Calculated properties

## amorphous In-Ga-Zn oxide (In:Ga:Zn = 1:4:1), Ga atom (bonded to 4 O; 3.60 Å from the defect) at interstitial H (charge +1; as a hydroxyl; nearest metals Ga at 2.3 Å, In at 2.5 Å, In at 2.5 Å, Ga at 2.6 Å and Ga at 2.8 Å)
LAK on r2SCAN geometries results
remark: such values missed their lab check; a learned potential made the glass
⁷¹Ga quadrupole coupling C_Q (eQV_zz/h): 11.8 MHz

## amorphous In-Ga-Zn oxide (In:Ga:Zn = 1:1:2), Ga atom (bonded to 5 O; 3.56 Å from the defect) at interstitial H (charge -1; as H on metal; nearest metals Zn at 1.7 Å, Ga at 1.7 Å, Zn at 2.6 Å, Ga at 3.2 Å and In at 3.3 Å)
LAK on r2SCAN geometries results
remark: such values missed their lab check; a learned potential made the glass; usually not the lowest form at this charge; includes a lasting rearrangement of the glass
⁷¹Ga quadrupole coupling C_Q (eQV_zz/h): -3.8 MHz

## amorphous gallium zinc oxide with an atomic Ga:Zn ratio of 5:1, Ga atom (bonded to 4 O at 1.80 to 1.87 Å), quenched sample no. 7, free of defects
LAK on r2SCAN geometries results
remark: such values missed their lab check; a learned potential made the glass
⁷¹Ga quadrupole coupling C_Q (eQV_zz/h): -7.9 MHz

## amorphous indium gallium oxide with an atomic In:Ga ratio of 2:1, Ga atom (bonded to 5 O; 3.60 Å from the defect) at an O vacancy holding two H (charge +2; as one H on metal and a hydroxyl; the missing O was bonded to 2 In and 2 Ga; nearest metals Ga at 1.8 Å, Ga at 1.9 Å, In at 2.7 Å, In at 3.2 Å and Ga at 3.5 Å)
LAK on r2SCAN geometries results
remark: such values missed their lab check; a learned potential made the glass; includes a lasting rearrangement of the glass
⁷¹Ga quadrupole coupling C_Q (eQV_zz/h): -19.7 MHz

## amorphous In-Ga-Zn-O (In:Ga:Zn = 1:2:1), Ga atom (bonded to 4 O at 1.82 to 1.90 Å) (the higher in coupling of 2 such), quenched sample no. 6, free of defects
LAK on r2SCAN geometries results
remark: such values missed their lab check; a learned potential made the glass
⁷¹Ga quadrupole coupling C_Q (eQV_zz/h): 16.3 MHz

## amorphous indium gallium oxide with an atomic In:Ga ratio of 3:1, Ga atom (bonded to 5 O at 1.86 to 1.98 Å), quenched sample no. 6, free of defects
r2SCAN with semicore states results
remark: such values missed their lab check; a learned potential made the glass; the sign means little, as η is near 1
⁷¹Ga quadrupole coupling C_Q (eQV_zz/h): -10.2 MHz

## amorphous In-Ga-Zn oxide (In:Ga:Zn = 5:1:6), Ga atom (bonded to 4 O at 1.80 to 1.85 Å), defect-free, quenched sample 7
r2SCAN with semicore states results
remark: such values missed their lab check; a learned potential made the glass
⁷¹Ga quadrupole coupling C_Q (eQV_zz/h): -9.4 MHz

## amorphous gallium zinc oxide with an atomic Ga:Zn ratio of 1:2, Ga atom (bonded to 4 O; 3.62 Å from the defect) at an O vacancy holding two H (charge 0; as two H on metals; the missing O was bonded to 4 Zn; nearest metals Zn at 1.6 Å, Zn at 1.8 Å, Zn at 2.3 Å, Zn at 2.6 Å and Zn at 3.4 Å)
r2SCAN results
remark: such values missed their lab check; a learned potential made the glass
⁷¹Ga quadrupole coupling C_Q (eQV_zz/h): -13.1 MHz
quadrupolar asymmetry: 0.84

## amorphous gallium zinc oxide with an atomic Ga:Zn ratio of 1:5, Ga atom (bonded to 4 O; 3.58 Å from the defect) at interstitial H (charge -1; as a hydroxyl; nearest metals Ga at 2.2 Å, Ga at 2.5 Å, Zn at 2.6 Å, Zn at 2.6 Å and Zn at 2.9 Å)
LAK on r2SCAN geometries results
remark: such values missed their lab check; a learned potential made the glass; it may ionize in a larger cell; metals trap two of the electrons, and in HSE06 such forms are almost never as stable as charge +1
⁷¹Ga quadrupole coupling C_Q (eQV_zz/h): -16.3 MHz

## amorphous gallium zinc oxide with an atomic Ga:Zn ratio of 2:1, Ga atom (bonded to 4 O; 3.42 Å from the defect) at an O vacancy (charge +2; the missing O was bonded to 2 Ga and 1 Zn; nearest metals Ga at 2.3 Å, Zn at 2.3 Å, Ga at 2.4 Å, Ga at 3.1 Å and Ga at 3.4 Å)
HSE06 on r2SCAN geometries results
remark: such values missed their lab check; a learned potential made the glass
⁷¹Ga quadrupole coupling C_Q (eQV_zz/h): 18.1 MHz

## amorphous form of Ga2O3, Ga atom (bonded to 4 O at 1.81 to 1.86 Å), quenched sample no. 5, free of defects
r2SCAN with semicore states results
remark: such values missed their lab check; a learned potential made the glass
⁷¹Ga quadrupole coupling C_Q (eQV_zz/h): 12.0 MHz

## amorphous In-Ga-Zn-O (In:Ga:Zn = 1:3:2), Ga atom (bonded to 4 O; 3.64 Å from the defect) at an O vacancy (charge 0; the missing O was bonded to 2 In, 1 Ga and 1 Zn; nearest metals In at 1.8 Å, Zn at 1.9 Å, In at 2.3 Å, Zn at 3.2 Å and Ga at 3.2 Å)
HSE06 on r2SCAN geometries results
remark: such values missed their lab check; a learned potential made the glass; includes a lasting rearrangement of the glass
⁷¹Ga quadrupole coupling C_Q (eQV_zz/h): -11.6 MHz

## InGaZnO4 (amorphous, quench rate = 3 K/ps), Ga atom (neighbours O at 1.77, 1.78 and 1.78 Å; nearest metal Ga at 3.05 Å; 2.4 Å from the defect) at an O vacancy (charge +2; the missing O was bonded to 1 In, 1 Ga and 1 Zn; nearest metals In at 2.1 Å, Ga at 2.4 Å, Zn at 2.7 Å, Ga at 3.6 Å and Ga at 3.7 Å)
r2SCAN results
remark: such values missed their lab check; a learned potential made the glass; includes a lasting rearrangement of the glass
⁷¹Ga quadrupole coupling C_Q (eQV_zz/h): 60.4 MHz
quadrupolar asymmetry: 0.14

## amorphous indium gallium oxide with an atomic In:Ga ratio of 1:5, Ga atom (with a share of the trapped electrons; neighbours O at 1.90, 1.91 and 1.95 Å; nearest metal Ga at 2.50 Å; 1.36 Å from the defect) at an O vacancy (charge 0; the missing O was bonded to 3 Ga; nearest metals Ga at 1.4 Å, Ga at 1.8 Å, Ga at 2.2 Å, Ga at 3.4 Å and Ga at 3.4 Å)
HSE06 on r2SCAN geometries results
remark: such values missed their lab check; a learned potential made the glass
⁷¹Ga quadrupole coupling C_Q (eQV_zz/h): -23.8 MHz
quadrupolar asymmetry: 0.69

## amorphous In-Ga-Zn-O (In:Ga:Zn = 1:3:6), Ga atom (bonded to 4 O; 3.28 Å from the defect) at an O vacancy holding one H (charge -1; as H on metal; the missing O was bonded to 1 Ga and 3 Zn; nearest metals Zn at 1.5 Å, Ga at 1.7 Å, Zn at 2.0 Å, Zn at 2.3 Å and Ga at 3.5 Å)
HSE06 on r2SCAN geometries results
remark: such values missed their lab check; a learned potential made the glass; metals trap two of the electrons, and in HSE06 such forms are almost never as stable as charge +1
⁷¹Ga quadrupole coupling C_Q (eQV_zz/h): -13.2 MHz

## amorphous gallium zinc oxide with an atomic Ga:Zn ratio of 1:1, Ga atom (bonded to 4 O; 3.44 Å from the defect) at an O vacancy with one H 2.2 Å away (charge -1; as H on metal; the missing O was bonded to 1 Ga and 3 Zn; the metals nearest to the vacant site are Zn at 1.5 Å, Zn at 1.9 Å, Zn at 2.1 Å, Ga at 2.3 Å and Ga at 3.4 Å)
r2SCAN results
remark: such values missed their lab check; a learned potential made the glass; the structure isn't a minimum in HSE06; metals trap two of the electrons
⁷¹Ga quadrupole coupling C_Q (eQV_zz/h): 16.9 MHz
quadrupolar asymmetry: 0.44

## amorphous In-Ga-Zn oxide (In:Ga:Zn = 3:2:1), Ga atom (bonded to 5 O; 3.31 Å from the defect) at interstitial H (charge -1; as H on metal; nearest metals In at 1.8 Å, Ga at 2.4 Å, Ga at 2.9 Å, In at 2.9 Å and Zn at 3.0 Å)
LAK on r2SCAN geometries results
remark: such values missed their lab check; a learned potential made the glass; usually not the lowest form at this charge
⁷¹Ga quadrupole coupling C_Q (eQV_zz/h): -28.5 MHz

## amorphous In-Ga-Zn-O (In:Ga:Zn = 3:1:1), Ga atom (with a share of the trapped electrons; neighbours O at 1.86, 1.90 and 1.91 Å; nearest metal In at 2.70 Å; 1.71 Å from the defect) at an O vacancy with one H 2.9 Å away (charge -1; as H on metal; the missing O was bonded to 2 In, 1 Ga and 1 Zn; the metals nearest to the vacant site are In at 1.4 Å, Ga at 1.7 Å, In at 2.5 Å, Zn at 2.5 Å and In at 3.6 Å)
r2SCAN results
remark: such values missed their lab check; a learned potential made the glass; metals trap two of the electrons, and in HSE06 such forms are almost never as stable as charge +1
⁷¹Ga quadrupole coupling C_Q (eQV_zz/h): 13.0 MHz
quadrupolar asymmetry: 0.68

## amorphous indium gallium oxide with an atomic In:Ga ratio of 1:2, Ga atom (bonded to 5 O; to 4 O without the defect; 3.24 Å from the defect) at an O vacancy (charge +2; the missing O was bonded to 1 In and 2 Ga; nearest metals In at 2.4 Å, Ga at 2.5 Å, Ga at 2.6 Å, Ga at 2.8 Å and Ga at 3.2 Å)
HSE06 on r2SCAN geometries results
remark: such values missed their lab check; a learned potential made the glass; includes a lasting rearrangement of the glass
⁷¹Ga quadrupole coupling C_Q (eQV_zz/h): 23.5 MHz

## amorphous In-Ga-Zn-O (In:Ga:Zn = 2:1:3), Ga atom (bonded to 4 O; 3.15 Å from the defect) at interstitial H (charge -1; as H on metal; nearest metals Ga at 1.6 Å, In at 1.9 Å, Zn at 2.7 Å, Zn at 3.0 Å and Ga at 3.2 Å)
LAK on r2SCAN geometries results
remark: such values missed their lab check; a learned potential made the glass; usually not the lowest form at this charge
⁷¹Ga quadrupole coupling C_Q (eQV_zz/h): 17.8 MHz

## amorphous In-Ga-Zn-O (In:Ga:Zn = 2:3:1), Ga atom (bonded to 4 O; 2.40 Å from the defect) at an O vacancy (charge +2; the missing O was bonded to 1 In, 2 Ga and 1 Zn; nearest metals In at 2.0 Å, Ga at 2.0 Å, Zn at 2.2 Å, Ga at 2.4 Å and Ga at 3.4 Å)
HSE06 on r2SCAN geometries results
remark: such values missed their lab check; a learned potential made the glass; includes a lasting rearrangement of the glass; the sign means little, as η is near 1
⁷¹Ga quadrupole coupling C_Q (eQV_zz/h): 11.1 MHz

## amorphous indium gallium oxide with an atomic In:Ga ratio of 1:1, Ga atom (bonded to 4 O; 2.85 Å from the defect) at an O vacancy with one H 3.7 Å away (charge -1; as H on metal; the missing O was bonded to 1 In and 2 Ga; the metals nearest to the vacant site are In at 1.5 Å, In at 2.0 Å, In at 2.4 Å, In at 3.3 Å and Ga at 3.3 Å)
HSE06 on r2SCAN geometries results
remark: such values missed their lab check; a learned potential made the glass; it may ionize in a larger cell; metals trap two of the electrons, and in HSE06 such forms are almost never as stable as charge +1
⁷¹Ga quadrupole coupling C_Q (eQV_zz/h): -25.8 MHz

## amorphous In-Ga-Zn-O (In:Ga:Zn = 5:1:3), Ga atom (bonded to 4 O at 1.81 to 1.89 Å) (the higher in coupling of 2 such), quenched sample no. 5, free of defects
LAK on r2SCAN geometries results
remark: such values missed their lab check; a learned potential made the glass
⁷¹Ga quadrupole coupling C_Q (eQV_zz/h): -9.9 MHz